DFT results

(100)-oriented L10-ordered MnGa surface by r²SCAN → specific surface energy 1.5 J m-2
(02-21)-oriented Sc2SeS surface [R3m, no. 160] by r²SCAN → specific surface energy 1.1 J m-2